Calculations on Zn$_4$In$_2$AsPN$_8$ [Pm, #6] with M11 yield a calculated E$_g$ (direct) of 8.201 eV.

With DFT-PBEsol, we obtain for MnAs [P6$_3$/mmc, #194] a calculated energy band gap of 0.00 eV. Experiment gives it a band gap of 0 eV (metallic, no gap).

With PET-MAD-S 1.6 (machine-learned potential), we obtain for CdAsP [C2] (remark: doubtful: it relaxed to a cell whose proportions differ from the given one's by over 8%) a V/N of 21.7 Å³/atom.

Calculations on PdNi$_2$BiIn$_6$ [Pm, #6] with DFT (r2SCAN) yield a ρ of 8.306 g/cm^3, a mean NN distance of 2.660 angstrom, a length of lattice vector a of 7.307 angstrom, a cell length b of 4.383 angstrom, a c of 7.460 angstrom and a cell angle beta (conventional cell) of 110.2 degrees.

Calculations on Sr$_2$SBr$_2$ [R-3m, #166] with r2SCAN+rVV10 yield a bulk modulus B$_0$ of 21 GPa.

With LAK, we obtain for Cd$_4$SnSiO$_8$ [P2/m, #10] (pressure: 3 GPa) a direction-averaged hole mass m$_h$ (harmonic mean) of 5.764 m_e.

Calculations on AgLa$_2$O$_3$H [Immm, #71] with DFT (r2SCAN) yield a ρ of 7.087 g/cm^3, a mean NN distance of 2.081 angstrom, a length of lattice vector a of 3.615 angstrom, a cell length b of 4.228 angstrom, a c of 13.33 angstrom and an average of the 4 shortest interatomic distances from the Ag site of 1.961 angstrom.

With GW (G0W0@PBE), we obtain for BN [F-43m, #216] (-1% biaxial strain parallel to (111)) a calculated energy band gap of 6.13 eV. As measured, unstrained BN (cubic, F-43m) has a band gap of 6.5 eV (300 K).

Calculations on Ti4TaCrGe4 [P3m1] with hybrid DFT (HSE06) yield a DOS near E$_F$ (about ±0.2 eV) of 0.347 states/eV per atom, an electron spin polarization in an energy window around E$_F$ of 6.69 % and a max. atomic spin moment m$_s$ of 3.756 μB.

Calculations on Mo$_4$Co$_2$NiPt [Pmm2, #25] with r2SCAN+rVV10 yield a DOS near E$_F$ (about ±0.4 eV) of 0.765 states/eV per atom.

With sX-LDA, we obtain for Zn$_2$InSb$_2$ [I4/mmm, #139] a DOS near E$_F$ (about ±0.2 eV) of 0.277 states/eV per atom.

With v2-sregTM, we obtain for CaCu$_2$Te$_2$ [P-3m1, #164] a calculated energy band gap of 1.18 eV.